trigonal Cd2MgSe3 in P3m1, no. 156, at the lattice parameters of MgCd2S3 | WC | hole mass (harmonic mean over directions) 0.269 m_e